Computed values

formula, case, theory, remark, result
"Bi/MgO(100) (single adatom, bare surface)", -, DFT-PBEsol, the same calculation in r2SCAN+rVV10 missed its lab check on metal adatoms, adsorption energy from the free atom (negative if bound) -0.538 eV
pristine TiN (100) facet, "C atom (in C4H10N; bonded to 3 H and C; one of 3 alike) of the adsorbed product of the step SiH2(NHtBu)2 → SiH2(NHtBu)* + NHtBu*, coverage 0.86 per nm²", r2SCAN ΔSCF on r2SCAN+rVV10 geometries, not checked against measurements; the program warned about the relaxation's electronic state; the product may have lower forms; the hole is probably overscreened in this small cell, "core-level C 1s binding-energy shift (relative to C bonded to 3 H and C in gaseous SiH2(NHtBu)2, after adding the adsorbate-free surface's work function) -1.51 eV; final-state (screening) part of the C 1s shift (relative to C bonded to 3 H and C in gaseous SiH2(NHtBu)2, after adding the adsorbate-free surface's work function) -1.69 eV"